## HoNiSb (holmium nickel antimonide) (F-43m, no. 216)
HSEsol results
formation enthalpy: -1.13 eV atom⁻¹

## ZrIrSn intermetallic (P-62c, no. 190)
vdW-DF2 results
formation enthalpy: -0.59 eV atom⁻¹